InAl4As4Sb [I-4m2] / vdW-DF3-opt1 / formation energy -0.36 eV per atom
Co4Cu3Ni [Immm] / GGA-PBEsol / net magnetic moment 0.86 μB per atom
Ag<sub>2</sub>CaPbSSe<sub>3</sub> [P1, no. 1] / r²SCAN (remark: doubtful: it includes the strain energy of another functional's geometry) / formation energy -0.66 eV per atom
ordered GeS<sub>1.5</sub>Te<sub>0.5</sub>, isolated sheet, -0.8% in-plane biaxial strain / WC / calculated band gap 0.00 eV
ordered WPtSe<sub>2.5</sub>Te<sub>1.5</sub> [P3m1, no. 156] / LDA (remark: doubtful: it includes the strain energy of another functional's geometry) / formation energy -0.13 eV per atom
Cd<sub>5</sub>Hg<sub>2</sub>S<sub>7</sub> [I-4m2, no. 119] / Stillinger-Weber (force field) / volume 24.9 Å³ per atom
2H-SnS2 [P-3m1], +1.2% shear strain between [1-100] and [11-20] / HSE06+D3 / calculated smallest direct gap 2.817 eV / energy relative to the unstrained cell 0.538 meV/atom / shear stress 0.586 GPa [measured: unstrained SnS2 (CdI2 type, P-3m1): smallest direct gap 2.88 eV (single crystal, forbidden direct transitions, optical absorption)]
ClHgI<sub>3</sub>In<sub>2</sub>Pb [P1, no. 1], Cm configuration, 37% heteroatomic pairs / r²SCAN / volume 37.8 Å³ per atom
europium(III) iodide [P6<sub>3</sub>/m, no. 176] / r²SCAN / net magnetic moment 1.50 μB per atom
tetragonal Ge<sub>3</sub>Nb<sub>5</sub>, biaxially strained by +0.5% in the (100) plane / HSE06 / calculated band gap 0.00 eV [measured: unstrained Ge3Nb5 (I4/mcm): band gap 0 eV (a metal, no gap)]
NaO<sub>2</sub>Sc [P6<sub>3</sub>/mmc, no. 194] / GGA-PBEsol / shear modulus (Hill average) 65.53 GPa / Young's modulus (Hill average) 164.1 GPa / elastic constant C11 274.2 GPa / elastic constant C12 69.31 GPa / elastic constant C13 33.84 GPa
ordered VS<sub>1.5</sub>Se<sub>0.5</sub> [P3m1, no. 156], lattice parameters set to Cr<sub>2</sub>S<sub>3</sub>Se values / LDA / density of states within about 0.2 eV of the Fermi level 0.975 states/eV per atom / largest spin moment on one atom 0.000 μB
Be3CdCu3S7 [R3m] / r²SCAN / density 3.869 g/cm³ / mean distance to the nearest neighbour 2.187 Å / lattice constant a 3.588 Å / lattice constant c 64.06 Å / mean distance from the Cu site to its 4 nearest neighbours 2.240 Å
Mg3Y2Co2 [Cmmm] / GGA-PBEsol / volume 21.0 Å³ per atom
HfO<sub>6</sub>TaV [P4<sub>2</sub>nm, no. 102] / LAK / calculated band gap 0.94 eV
LaYAl2O6 [Imm2], at 9 GPa / LAK (remark: doubtful) / hole mass (harmonic mean over directions) 1.656 m_e
CsLiTeBr4Cl2 [C2], at 4 GPa / evGW0@r²SCAN / calculated smallest direct gap 4.162 eV
AlV<sub>3</sub> [Cmcm, no. 63] / r²SCAN+rVV10 (remark: doubtful: the average over energy may be far from the value at the Fermi level itself, and can even change the other way) / density of states within about 0.2 eV of the Fermi level 0.645 states/eV per atom
CrK<sub>3</sub>O<sub>8</sub> [I-42m, no. 121] / vdW-DF2 / net magnetic moment 0.08 μB per atom
Ba2Ag4InSn3 [P-4m2] / GGA-PBEsol / bulk modulus 58 GPa
BaP<sub>2</sub>Zn<sub>2</sub> [P-3m1, no. 164] / GGA-PBEsol (remark: doubtful) / calculated band gap 0.50 eV
Sc2Pd3Ag [P4mm] / SevenNet-0 (machine-learned potential) / lowest optical phonon at the zone centre (negative if imaginary) 63.06 cm⁻¹
C<sub>2</sub>N<sub>2</sub>TaTi<sub>3</sub> [R-3m, no. 166] / LDA / calculated band gap 0.00 eV
F<sub>6</sub>HgRb<sub>2</sub> [Fm-3m, no. 225], +1.6% uniaxial deformation along [001] / r²SCAN (remark: doubtful: the average over energy may be far from the value at the Fermi level itself, and can even change the other way) / density of states within about 0.2 eV of the Fermi level 0.952 states/eV per atom
ordered ZnS<sub>0.25</sub>Se<sub>0.25</sub>Te<sub>0.5</sub> [I-42m, no. 121] / Stillinger-Weber (force field) / lowest optical phonon at the zone centre (negative if imaginary) 104.0 cm⁻¹
Al<sub>3</sub>Co<sub>3</sub>Ni<sub>2</sub>Ti<sub>2</sub> [P4mm, no. 99], at a pressure of 8 GPa / GGA-PBEsol (remark: doubtful) / lattice constant c 14.73 Å / longest distance from Ni to its first shell of neighbours 2.844 Å
Al<sub>2</sub>CuPtTi<sub>2</sub> [P-6m2, no. 187], uniaxially strained by -2.4% along [1-100], zero transverse strain / CHGNet 0.3.0 (machine-learned potential) / energy relative to the unstrained cell 5.027 meV/atom / uniaxial stress, positive in tension -4.686 GPa
CdZn3Se2Te2 [Pmm2] / r²SCANh / calculated band gap 1.84 eV
TiCo2Ni [I-4m2] / GGA-PBEsol / formation energy -0.29 eV per atom
BaAl4O7 [C2/c], +1.2% uniaxial strain along [001] / GGA-PBEsol / volume 13.9 Å³ per atom
Au<sub>3</sub>BiCuIn [P3m1, no. 156] / r²SCAN (remark: doubtful: it includes the strain energy of another functional's geometry) / formation energy -0.02 eV per atom
ordered Hf<sub>0.5</sub>Ti<sub>0.5</sub>Au<sub>4</sub>Zn<sub>3</sub> [Cmmm, no. 65], -1.2% uniaxial deformation along [100] / GGA-PBEsol / calculated band gap 0.00 eV